Simulation summary

[GAM] tetragonal ZnSnSb2 (zinc tin antimonide) [I-42d, #122], +1.5% biaxial strain in the (110) plane: energy relative to the unstrained cell = 3.112 meV/atom, mean in-plane stress, positive in tension = 1.026 GPa
[DFT (r2SCAN)] HfGeO4 [I41/a], +2.4% uniaxial strain along [100], other dimensions held (remark: doubtful: two programs disagree under PBEsol): energy relative to the unstrained cell = 7.956 meV/atom
[rVV10] Mo3SSe4Te [Cm], -1.2% biaxial strain in the (100) plane: energy relative to the unstrained cell = 2.041 meV/atom, mean in-plane stress, positive in tension = -1.292 GPa
[PET-OMAD-S (machine-learned potential)] beta-triberyllium dinitride, +2.4% biaxial strain in the (0001) plane: energy relative to the unstrained cell = 13.43 meV/atom, mean in-plane stress, positive in tension = 12.61 GPa
[PET-OMat-S (machine-learned potential)] orthorhombic Ti4Bi2Sb5As [Amm2, #38], +2.4% biaxial strain in the (010) plane: energy relative to the unstrained cell = 14.13 meV/atom, mean in-plane stress, positive in tension = 3.921 GPa
[WC] trigonal NaInSnF6 [P312, #149], +1% biaxial strain in the (0001) plane: energy relative to the unstrained cell = 0.480 meV/atom, mean in-plane stress, positive in tension = 0.443 GPa
[MACE-MPA-0 (machine-learned potential)] orthorhombic In5P4Sb [Imm2, #44], -3.6% biaxial strain in the (100) plane, other dimensions held: energy relative to the unstrained cell = 34.38 meV/atom, mean in-plane stress, positive in tension = -5.814 GPa
[rigid-ion Morse (force field)] GeSiO4 [Cmmm], +1.6% biaxial strain in the (010) plane, other dimensions held: energy relative to the unstrained cell = 10.52 meV/atom, mean in-plane stress, positive in tension = 11.42 GPa
[DFT (PBEsol)] trigonal CdHg5Te6 [P3m1, #156], +1.6% uniaxial strain along [0001]: energy relative to the unstrained cell = 1.451 meV/atom, uniaxial stress, positive in tension = 0.858 GPa
[DFT (r2SCAN)] chalcopyrite AgGaSe2 [I-42d], +0.8% uniaxial strain along [110]: energy relative to the unstrained cell = 0.260 meV/atom, uniaxial stress, positive in tension = 0.420 GPa
[BLYP] Mg2PN3 [Cmc21], +0.5% uniaxial strain along [001]: energy relative to the unstrained cell = 0.109 meV/atom, uniaxial stress, positive in tension = 0.742 GPa
[DFT (r2SCAN)] 15R-carborundum, +0.8% uniaxial strain along [11-20]: energy relative to the unstrained cell = 1.011 meV/atom, uniaxial stress, positive in tension = 3.902 GPa
[rigid-ion Morse (force field)] tetragonal Mg6ZnO7 [I4/mmm, #139], +0.8% biaxial strain in the (110) plane: energy relative to the unstrained cell = 1.190 meV/atom, mean in-plane stress, positive in tension = 2.469 GPa
[MACE-MPA-0 (machine-learned potential)] AlB2-type chromium diboride, +2.25% biaxial strain in the (11-20) plane, other dimensions held: energy relative to the unstrained cell = 13.24 meV/atom, mean in-plane stress, positive in tension = 11.75 GPa
[N12] trigonal Hf2N2S [P-3m1, #164], +2.25% uniaxial strain along [0001]: energy relative to the unstrained cell = 4.694 meV/atom, uniaxial stress, positive in tension = 5.176 GPa
[DFT (r2SCAN)] alpha-AgGaO2 [R-3m], +3% uniaxial strain along [1-100]: energy relative to the unstrained cell = 6.847 meV/atom, uniaxial stress, positive in tension = 6.112 GPa
[GFN1-xTB (tight binding)] tetragonal GeSi2 [I-4m2, #119], -1% biaxial strain in the (001) plane: energy relative to the unstrained cell = 1.777 meV/atom, mean in-plane stress, positive in tension = -1.261 GPa
[TPSS] tetragonal In2BP3 [I-4m2, #119], +1.5% uniaxial strain along [001]: energy relative to the unstrained cell = 1.474 meV/atom, uniaxial stress, positive in tension = 1.646 GPa
[PET-MAD-S 1.6 (machine-learned potential)] rhombohedral RaSrSTe [R3m, #160], +3% uniaxial strain along [0001]: energy relative to the unstrained cell = 3.106 meV/atom, uniaxial stress, positive in tension = 0.989 GPa
[DFT (PBEsol)] Zn5S2Se3 [Imm2], +2.4% uniaxial strain along [010], other dimensions held: energy relative to the unstrained cell = 4.380 meV/atom, uniaxial stress, positive in tension = 2.731 GPa
[DFT (r2SCAN)] FrCdCl3 [Pm-3m], +0.75% shear strain between [110] and [001]: energy relative to the unstrained cell = 0.084 meV/atom, shear stress = 0.121 GPa
[r2SCAN+SOC] trigonal In2AlAsSb2 [P3m1, #156], -1% biaxial strain in the (0001) plane: energy relative to the unstrained cell = 2.102 meV/atom, mean in-plane stress, positive in tension = -1.100 GPa
[DFT (LDA)] tetragonal RbIn4I5 [I4/m, #87], +2.25% biaxial strain in the (001) plane: energy relative to the unstrained cell = 6.180 meV/atom, mean in-plane stress, positive in tension = 1.065 GPa
[PET-MAD-S 1.6 (machine-learned potential)] trigonal Ga2Al2AsSb3 [P3m1, #156], +2% biaxial strain in the (11-20) plane: energy relative to the unstrained cell = 7.625 meV/atom, mean in-plane stress, positive in tension = 2.152 GPa
[GFN1-xTB (tight binding)] 3R-tungsten(IV) sulfide, +3% shear strain between [1-100] and [11-20]: energy relative to the unstrained cell = 3.997 meV/atom, shear stress = 2.518 GPa
[DFT (r2SCAN)] rhombohedral Sc3In3GaN7 [R3m, #160], -0.5% biaxial strain in the (0001) plane: energy relative to the unstrained cell = 0.855 meV/atom, mean in-plane stress, positive in tension = -2.386 GPa
[r2SCAN-L] orthorhombic In3Ga2P4As [Imm2, #44], -1% biaxial strain in the (001) plane: energy relative to the unstrained cell = 1.753 meV/atom, mean in-plane stress, positive in tension = -1.040 GPa
[DFT (r2SCAN)] trigonal BaCaAg2As2 [P-3m1, #164], +2% biaxial strain in the (11-20) plane: energy relative to the unstrained cell = 6.205 meV/atom, mean in-plane stress, positive in tension = 1.917 GPa
[PET-OMat-S (machine-learned potential)] tetragonal MgHgZn2Se4 [P-4m2, #115], -1.5% biaxial strain in the (001) plane: energy relative to the unstrained cell = 2.099 meV/atom, mean in-plane stress, positive in tension = -0.872 GPa
[PET-OMAD-S (machine-learned potential)] CaZrPbO5 [P-1], +2.4% uniaxial strain along [100], other dimensions held: energy relative to the unstrained cell = 5.032 meV/atom, uniaxial stress, positive in tension = 4.660 GPa
[DFT (r2SCAN)] Cs2H2FCl3 [Fmm2], +2.4% uniaxial strain along [100], other dimensions held: energy relative to the unstrained cell = 0.914 meV/atom, uniaxial stress, positive in tension = 0.428 GPa
[DFT (PBEsol)] MgZn5O6 [P-3m1], +0.5% uniaxial strain along [0001]: energy relative to the unstrained cell = 0.180 meV/atom, uniaxial stress, positive in tension = 1.207 GPa